We ran r²SCAN on interstitial Ru in monoclinic HfO2 (P21/c) and found that its nearest-neighbour Ru–O distance, charge state -2 is 2.04 Å. We ran HSE on Ru at an interstitial site (Ru_i) in rhombohedral yttrium oxyfluoride and found that its nearest-neighbour Ru–O distance, charge state +5 is 1.96 Å, its nearest-neighbour Ru–O distance, charge state +4 is 2.00 Å, its nearest-neighbour Ru–O distance, charge state +3 is 2.10 Å, its nearest-neighbour Ru–O distance, charge state +2 is 2.15 Å, its nearest-neighbour Ru–O distance, charge state +1 is 2.18 Å and its nearest-neighbour Ru–O distance, charge state 0 is 2.36 Å. We ran r²SCAN on Ru on the Al site (Ru_Al) in YAG garnet (Wyckoff 16a site, 6-fold coordinated by O, mean neighbour distance 1.92 Å) and found that its nearest-neighbour Ru–O distance, charge state +2 is 1.95 Å, its off-centre displacement of the Ru atom at charge +2 is 0.00 Å, its nearest-neighbour Ru–O distance, charge state +1 is 2.00 Å, its off-centre displacement of the Ru atom at charge +1 is 0.00 Å, its nearest-neighbour Ru–O distance, charge state 0 is 2.05 Å and its off-centre displacement of the Ru atom at charge 0 is 0.00 Å.